compound	case	method	remark	result
InGaZnO4 (amorphous)	O atom (bonded to 2 In, 1 Ga and 1 Zn; to 1 In and 2 Ga without the defect; 2.39 Å from the defect) at an O vacancy with one H 2.3 Å away (charge -1; as H on metal; the missing O was bonded to 1 In and 2 Ga; the metals nearest to the vacant site are Ga at 1.5 Å, Zn at 1.6 Å, Zn at 2.3 Å, Ga at 2.5 Å and Ga at 3.0 Å)	DFT (r2SCAN)	such values missed their lab check; a learned potential made the glass; metals trap two of the electrons, and in HSE06 such forms are almost never as stable as charge +1	¹⁷O quadrupole coupling constant (C_Q) -3.59 MHz; EFG asymmetry parameter η 0.13
amorphous In-Zn oxide (In:Zn = 2:1)	O atom (bonded to 3 In and 1 Zn; to 4 In without the defect; 2.74 Å from the defect) at an O vacancy holding one H (charge -1; as H on metal; the missing O was bonded to 2 In and 1 Zn; nearest metals In at 1.4 Å, In at 2.0 Å, Zn at 3.1 Å, Zn at 3.2 Å and In at 3.7 Å)	LAK on r2SCAN geometries	such values missed their lab check; a learned potential made the glass; metals trap two of the electrons, and in HSE06 such forms are almost never as stable as charge +1; includes a lasting rearrangement of the glass; the sign means little, as η is near 1	¹⁷O quadrupole coupling constant (C_Q) -1.49 MHz
amorphous In-Ga-Zn oxide (In:Ga:Zn = 4:1:1)	O atom (neighbours In at 2.09 Å (which has 5 O), In at 2.10 Å (5 O), In at 2.13 Å (5 O), In at 2.26 Å (5 O); 2.72 Å from the defect) at an O vacancy (charge 0; the missing O was bonded to 3 In and 2 Zn; nearest metals In at 1.5 Å, In at 2.3 Å, In at 2.4 Å, Zn at 2.4 Å and Zn at 2.5 Å)	HSE06 on r2SCAN geometries	such values missed their lab check; a learned potential made the glass	¹⁷O quadrupole coupling constant (C_Q) 2.95 MHz; EFG asymmetry parameter η 0.20
amorphous phase of In-Ga-Zn-O with 2:1:2 cation stoichiometry	O atom (bonded to 1 In and 3 Zn; 3.35 Å from the defect) at interstitial H (charge +1; as a hydroxyl; nearest metals Zn at 2.5 Å, In at 2.6 Å, In at 2.7 Å, Zn at 2.9 Å and In at 3.1 Å)	DFT (r2SCAN)	such values missed their lab check; a learned potential made the glass	¹⁷O quadrupole coupling constant (C_Q) -3.37 MHz; EFG asymmetry parameter η 0.63